{"formula": "InGaZnO4 (amorphous)", "case": "O atom (bonded to 2 In, 1 Ga and 1 Zn; 2.78 Å from the defect) at interstitial H (charge -1; as a hydroxyl; nearest metals Zn at 2.4 Å, Zn at 2.5 Å, Ga at 2.5 Å, Ga at 2.5 Å and In at 2.8 Å)", "xc": "r2SCAN meta-GGA", "remark": "not checked against measurements; a learned potential made the glass; metals trap two of the electrons, and in HSE06 such forms are almost never as stable as charge +1; without the cell's charged background, about 0.2 eV higher per unit of positive charge; with the core hole its sign may differ", "initial-state contribution to the O 1s binding energy shift from the average over O atoms in the defect-free film [eV]": -0.16, "defect-induced initial-state shift in the O 1s binding energy of the same atom [eV]": -0.33}